Simulation summary

Calculations on a random alloy of Si0.933Ir0.067C (F-43m) with DFT (r2SCAN) yield a ⟨dNN(Si–C)⟩ of 1.89 Å and a ⟨dNN(Ir–C)⟩ of 2.00 Å.

Calculations on a random alloy of CdSe0.9Te0.1 (P63mc) with r2SCAN+rVV10 yield a ⟨dNN(Cd–Se)⟩ of 2.65 Å and a ⟨dNN(Cd–Te)⟩ of 2.79 Å.

Calculations on a random substitutional alloy of Zn₀.₃₇₅Mg₀.₆₂₅GeO₃ (R3̄, no. 148) with DFT (r2SCAN) yield a ⟨dNN(Zn–O)⟩ of 2.14 Å and a ⟨dNN(Mg–O)⟩ of 2.10 Å.

Calculations on a random substitutional alloy of Mg₀.₉₃₃Pt₀.₀₆₇S (Fm3̄m, no. 225) with DFT (r2SCAN) yield a ⟨dNN(Mg–S)⟩ of 2.61 Å and a ⟨dNN(Pt–S)⟩ of 2.60 Å.

With r2SCAN+rVV10, we obtain for a random alloy of PbSe0.889S0.111 (Fm-3m) a ⟨dNN(Pb–Se)⟩ of 3.07 Å and a ⟨dNN(Pb–S)⟩ of 3.01 Å.

With DFT (r2SCAN), we obtain for a random substitutional alloy of Al₂.₅Co₁.₅C₃ (R3̄m, no. 166) (remark: One of its two starts of the spins gave no result, and may have been far lower, so its energies are only upper limits) a ⟨dNN(Al–C)⟩ of 2.04 Å and a ⟨dNN(Co–C)⟩ of 2.00 Å.

Calculations on a random substitutional alloy of SiSSe (Ibam, no. 72) with r2SCAN+rVV10 yield a ⟨dNN(Si–S)⟩ of 2.14 Å and a ⟨dNN(Si–Se)⟩ of 2.28 Å.

Calculations on a random substitutional alloy of V₀.₇₅Ti₂.₂₅O₅ (P1̄, no. 2) with r2SCAN+U yield a ⟨dNN(V–O)⟩ of 2.07 Å and a ⟨dNN(Ti–O)⟩ of 2.02 Å.

With r2SCAN+rVV10, we obtain for a random substitutional alloy of In₀.₂₅Ga₀.₇₅Se (R3m, no. 160) an average first-neighbour In–In interatomic distance of 2.74 Å, a ⟨dNN(In–Ga)⟩ of 2.59 Å, a ⟨dNN(In–Se)⟩ of 2.63 Å, an average first-neighbour Ga–Ga interatomic distance of 2.45 Å and a ⟨dNN(Ga–Se)⟩ of 2.46 Å.

Calculations on a random substitutional alloy of Bi₁.₅Sb₀.₅MgO₆ (P4₂/mnm, no. 136) with DFT (r2SCAN) yield a ⟨dNN(Bi–O)⟩ of 2.10 Å and a ⟨dNN(Sb–O)⟩ of 2.00 Å.

Calculations on a random alloy of Sn0.743Ba0.257Te (Fm-3m) with r2SCAN+rVV10 yield a ⟨dNN(Sn–Te)⟩ of 3.24 Å and a ⟨dNN(Ba–Te)⟩ of 3.41 Å.

Calculations on a random alloy of As2Te0.722Se2.278 (C2/m) with r2SCAN+rVV10 yield a ⟨dNN(As–Te)⟩ of 2.79 Å and a ⟨dNN(As–Se)⟩ of 2.63 Å.

Calculations on a random substitutional alloy of SrMo₀.₂₅Ge₀.₇₅O₃ (Pm3̄m, no. 221) with r2SCAN+U yield a ⟨dNN(Mo–O)⟩ of 2.01 Å and a ⟨dNN(Ge–O)⟩ of 1.91 Å.

Calculations on a random substitutional alloy of V₀.₅Mo₀.₅P₄ (C2/c, no. 15) with DFT (r2SCAN) yield a ⟨dNN(V–P)⟩ of 2.43 Å and a ⟨dNN(Mo–P)⟩ of 2.44 Å.

Calculations on a random substitutional alloy of Sn₀.₂₄₂Ti₀.₇₅₈Se₂ (P3̄m1, no. 164) with r2SCAN+rVV10 yield a ⟨dNN(Sn–Se)⟩ of 2.69 Å and a ⟨dNN(Ti–Se)⟩ of 2.57 Å.

Calculations on a random substitutional alloy of TiC₀.₇₃₃N₀.₂₆₇ (Fm3̄m, no. 225) with DFT (r2SCAN) yield a ⟨dNN(Ti–C)⟩ of 2.15 Å and a ⟨dNN(Ti–N)⟩ of 2.16 Å.

Calculations on a random alloy of Ba4Nb0.25Ta1.75O9 (P63/m) with DFT (r2SCAN) yield a ⟨dNN(Nb–O)⟩ of 2.03 Å and a ⟨dNN(Ta–O)⟩ of 2.02 Å.

With r2SCAN+rVV10, we obtain for a random substitutional alloy of CdGe₀.₆₂₅Si₀.₃₇₅As₂ (I4̄2d, no. 122) a ⟨dNN(Ge–As)⟩ of 2.43 Å and a ⟨dNN(Si–As)⟩ of 2.36 Å.

Calculations on a random substitutional alloy of Ga₀.₉₃₈Mo₀.₀₆₂P (F4̄3m, no. 216) with DFT (r2SCAN) yield a ⟨dNN(Ga–P)⟩ of 2.36 Å and a ⟨dNN(Mo–P)⟩ of 2.36 Å.

With r2SCAN+rVV10, we obtain for a random substitutional alloy of InAs₀.₄₈₉Sb₀.₅₁₁ (F4̄3m, no. 216) a ⟨dNN(In–As)⟩ of 2.66 Å and a ⟨dNN(In–Sb)⟩ of 2.80 Å.

With DFT (r2SCAN), we obtain for a random substitutional alloy of La₀.₇₅Sc₀.₂₅VO₄ (I4₁/amd, no. 141) a ⟨dNN(La–O)⟩ of 2.50 Å and a ⟨dNN(Sc–O)⟩ of 2.31 Å.

Calculations on a random substitutional alloy of Y₀.₇₅Sc₁.₂₅O₃ (Ia3̄, no. 206) with DFT (r2SCAN) yield a ⟨dNN(Y–O)⟩ of 2.25 Å and a ⟨dNN(Sc–O)⟩ of 2.14 Å.

Calculations on a random substitutional alloy of Ni₀.₂₅Fe₀.₇₅MoO₄ (P2/c, no. 13) with r2SCAN+U yield a ⟨dNN(Ni–O)⟩ of 2.07 Å and a ⟨dNN(Fe–O)⟩ of 2.11 Å.

Calculations on a random substitutional alloy of Ta₀.₂₅V₀.₇₅ (Im3̄m, no. 229) with DFT (r2SCAN) yield an average first-neighbour Ta–Ta interatomic distance of 2.77 Å, a ⟨dNN(Ta–V)⟩ of 2.70 Å and an average first-neighbour V–V interatomic distance of 2.63 Å.